Calculated properties

According to PBE+D3(BJ), AsClLuTl (No. 160) has a C13 of 10.46 GPa, a C33 of 26.36 GPa, a C44 of 6.97 GPa and a Poisson's ratio ν_H in the Hill approximation of 0.260.
At the DFT-r2SCAN level, the (11-20) surface plane of CuInO₂ (No. 160) (3.4 Å slab) (remark: doubtful: it includes the strain energy of another functional's geometry) shows a γ_surf of 0.7 J m-2.
According to DFT-PBE, CHf₄N₄Ti (No. 8) has a unit cell dimension a of 5.535 angstrom, a lattice constant b of 3.196 angstrom and a c-axis length of 13.12 angstrom.
At the DFT-PBEsol level, a slab cut parallel to the (10-11) plane of Al₂Li₃ (approximately 11 Å thick, {411} in cubic notation) shows a unit cell dimension a of 4.445 angstrom, a lattice constant b of 9.735 angstrom, an avg. NN distance r_NN of 2.726 angstrom and a geometric thickness (center to center of the outermost atoms) of 11.24 angstrom.